{"compound": "Zr3Cu2Ga4", "space_group": "C2/m", "method": "DFT (r2SCAN)", "remark": "metallic, and in good metals electrons carry most of the heat", "bulk over shear modulus": 1.72, "longitudinal sound speed [km/s]": 5.50, "transverse sound speed [km/s]": 3.15, "mean sound speed [km/s]": 3.50, "Debye temperature [K]": 407, "minimum lattice thermal conductivity [W/(m K)]": 1.0}